First-principles data

We ran scalar-relativistic CCSD(T) on a pair of neutral Se atoms in vacuum (energies in the center-of-mass system, collision at zero impact parameter, lowest state found) (remark: not checked against measurements) and found that its minimum approach distance at an energy of 1 eV is 1.726 Å, its minimum approach distance at an energy of 3 eV is 1.665 Å, its minimum approach distance at an energy of 10 eV is 1.528 Å, its minimum approach distance at an energy of 30 eV is 1.334 Å, its minimum approach distance at an energy of 100 eV is 1.066 Å and its minimum approach distance at an energy of 300 eV is 0.823 Å. We ran scalar-relativistic r2SCAN on an isolated Ni⁰–Pb⁰ atom pair (energies in the center-of-mass system, collision at zero impact parameter, lowest state found) (remark: not checked against measurements; lacks spin-orbit coupling, which matters here) and found that its minimum approach distance at an energy of 1 eV is 1.863 Å, its minimum approach distance at an energy of 3 eV is 1.777 Å, its minimum approach distance at an energy of 10 eV is 1.613 Å, its minimum approach distance at an energy of 30 eV is 1.402 Å, its minimum approach distance at an energy of 100 eV is 1.141 Å and its minimum approach distance at an energy of 300 eV is 0.903 Å. When an isolated Al⁰–Ir⁰ atom pair (energies in the center-of-mass system, collision at zero impact parameter, lowest state found) is calculated with scalar-relativistic CCSD(T) (remark: not checked against measurements), the minimum approach distance at an energy of 300 eV is 0.793 Å. We ran scalar-relativistic MP2 on an isolated Ne⁰–Zn⁰ atom pair (energies in the center-of-mass system, collision at zero impact parameter, lowest state found) (remark: not checked against measurements) and found that its minimum approach distance at an energy of 1000 eV is 0.4182 Å and its minimum approach distance at an energy of 3000 eV is 0.2743 Å. We ran scalar-relativistic r2SCAN on an isolated Mn⁰–Bi⁰ atom pair (energies in the center-of-mass system, collision at zero impact parameter, lowest state found) (remark: not checked against measurements) and found that its minimum approach distance at an energy of 1000 eV is 0.662 Å and its minimum approach distance at an energy of 3000 eV is 0.480 Å. We ran scalar-relativistic ωB97M-V on an isolated Pd⁰–Re⁰ atom pair (energies in the center-of-mass system, collision at zero impact parameter, lowest state found) (remark: not checked against measurements) and found that its minimum approach distance at an energy of 300 eV is 0.958 Å, its minimum approach distance at an energy of 1000 eV is 0.729 Å and its minimum approach distance at an energy of 3000 eV is 0.537 Å. We ran scalar-relativistic ωB97M-V on an isolated pair of neutral Cs and Re atoms (lowest electronic state found, head-on collision, by centre-of-mass energy) (remark: not checked against measurements) and found that its minimum approach distance at an energy of 300 eV is 1.019 Å, its minimum approach distance at an energy of 1000 eV is 0.762 Å and its minimum approach distance at an energy of 3000 eV is 0.561 Å. When an isolated Se⁰–Pt⁰ atom pair (energies in the center-of-mass system, collision at zero impact parameter, lowest state found) is calculated with scalar-relativistic Hartree-Fock (remark: not checked against measurements), the minimum approach distance at an energy of 300 eV is 0.930 Å, the minimum approach distance at an energy of 1000 eV is 0.687 Å and the minimum approach distance at an energy of 3000 eV is 0.507 Å. We ran scalar-relativistic ωB97M-V on an isolated pair of neutral Rh atoms (lowest electronic state found, head-on collision, by centre-of-mass energy) (remark: not checked against measurements) and found that its minimum approach distance at an energy of 1 eV is 1.801 Å, its minimum approach distance at an energy of 3 eV is 1.711 Å, its minimum approach distance at an energy of 10 eV is 1.561 Å, its minimum approach distance at an energy of 30 eV is 1.371 Å, its minimum approach distance at an energy of 100 eV is 1.131 Å and its minimum approach distance at an energy of 300 eV is 0.913 Å. When an isolated Na⁰–Re⁰ atom pair (energies in the center-of-mass system, collision at zero impact parameter, lowest state found) is calculated with scalar-relativistic LDA (remark: not checked against measurements), the minimum approach distance at an energy of 300 eV is 0.743 Å, the minimum approach distance at an energy of 1000 eV is 0.529 Å and the minimum approach distance at an energy of 3000 eV is 0.3638 Å. When an isolated Br⁰–Sr⁰ atom pair (energies in the center-of-mass system, collision at zero impact parameter, lowest state found) is calculated with scalar-relativistic ωB97M-V (remark: not checked against measurements), the minimum approach distance at an energy of 1 eV is 2.033 Å, the minimum approach distance at an energy of 3 eV is 1.945 Å, the minimum approach distance at an energy of 10 eV is 1.754 Å, the minimum approach distance at an energy of 30 eV is 1.492 Å, the minimum approach distance at an energy of 100 eV is 1.158 Å and the minimum approach distance at an energy of 300 eV is 0.875 Å. When an isolated V⁰–Rb⁰ atom pair (energies in the center-of-mass system, collision at zero impact parameter, lowest state found) is calculated with scalar-relativistic ωB97M-V (remark: not checked against measurements), the minimum approach distance at an energy of 1 eV is 2.213 Å, the minimum approach distance at an energy of 3 eV is 1.931 Å, the minimum approach distance at an energy of 10 eV is 1.631 Å, the minimum approach distance at an energy of 30 eV is 1.354 Å, the minimum approach distance at an energy of 100 eV is 1.058 Å and the minimum approach distance at an energy of 300 eV is 0.811 Å. We ran scalar-relativistic r2SCAN on an isolated pair of neutral Cr and Fe atoms (lowest electronic state found, head-on collision, by centre-of-mass energy) (remark: not checked against measurements) and found that its minimum approach distance at an energy of 1000 eV is 0.510 Å and its minimum approach distance at an energy of 3000 eV is 0.3499 Å. We ran scalar-relativistic CCSD(T) on an isolated Tc⁰–Hg⁰ atom pair (energies in the center-of-mass system, collision at zero impact parameter, lowest state found) (remark: not checked against measurements) and found that its minimum approach distance at an energy of 1 eV is 2.364 Å, its minimum approach distance at an energy of 3 eV is 2.126 Å, its minimum approach distance at an energy of 10 eV is 1.836 Å, its minimum approach distance at an energy of 30 eV is 1.549 Å and its minimum approach distance at an energy of 100 eV is 1.235 Å. We ran scalar-relativistic Hartree-Fock on an isolated Rb⁰–Tl⁰ atom pair (energies in the center-of-mass system, collision at zero impact parameter, lowest state found) (remark: not checked against measurements) and found that its minimum approach distance at an energy of 300 eV is 0.979 Å, its minimum approach distance at an energy of 1000 eV is 0.725 Å and its minimum approach distance at an energy of 3000 eV is 0.526 Å. When an isolated F⁰–Kr⁰ atom pair (energies in the center-of-mass system, collision at zero impact parameter, lowest state found) is calculated with scalar-relativistic Hartree-Fock (remark: not checked against measurements), the minimum approach distance at an energy of 1 eV is 2.124 Å, the minimum approach distance at an energy of 3 eV is 1.770 Å, the minimum approach distance at an energy of 10 eV is 1.390 Å, the minimum approach distance at an energy of 30 eV is 1.111 Å, the minimum approach distance at an energy of 100 eV is 0.864 Å and the minimum approach distance at an energy of 300 eV is 0.656 Å.